{"formula": "phenacite-type Ge3N4 (0001) surface", "case": "6.2 Å thick layer", "xc": "PET-OMAD-S+D3(BJ) (machine-learned potential)", "γ_surf [J/m²]": 2.34}
{"formula": "monoclinic Ge2 Sn1 Te3 (010) surface", "sg": "Cm, monoclinic", "case": "4.3 Å thick layer", "xc": "PW91", "remark": "doubtful: it includes the strain energy of another functional's geometry", "γ_surf [J/m²]": 0.18}